Calculated properties

[r2SCAN meta-GGA] cubic diamond (carbon), Te on a lattice site, charge +2: separation between the tellurium atom and each of its 4 nearest carbon atoms = 1.87 Å, stretching force constant between tellurium and each of its 4 nearest carbon atoms = 33.2 eV/Å²